{"formula": "polar orthorhombic (Pca21) Hf0.5Zr0.5O2 with Sn on 6.25% of the cation sites", "case": "(111) film at 0% biaxial strain, one quasi-random Hf15Zr15Sn2O64 cell, single domain, axis 1 the long one and 3 along the polarization as counted from fluorite", "xc": "PBEsol", "remark": "not checked against measurements", "d33,f along the film normal [pm/V]": -2.39}